{"compound": "Au5RuSb5BrF36", "space_group": "P-1", "method": "r²SCAN+rVV10", "enthalpy of formation [eV/atom]": -1.9}
{"compound": "FrTaTeO6", "space_group": "Imma", "method": "r²SCANh", "calculated band gap [eV]": 4.0}
{"compound": "Y3NiSn3", "space_group": "C2/m", "method": "DFT (r2SCAN)", "crystal density [g/cc]": 6.61, "energy above the convex hull of competing phases [meV per atom]": 15, "cohesive energy Ec [eV/atom]": 4.60, "electronic density of states at the Fermi level N(EF) [per eV per atom]": 0.50}
{"compound": "TiMoN2", "space_group": "Pmm2", "method": "OFR2", "enthalpy of formation [eV/atom]": -1.3}